{"compound": "Al3 B1 N6 Y2", "space_group": "#8", "system": "P = 6 GPa", "method": "optB86b-vdW", "calculated energy band gap [eV]": 2.18}
{"compound": "discandium carbide (Sc2C)", "space_group": "#164", "method": "DFT (PBE)", "mean atomic volume [Å3/atom]": 18.0}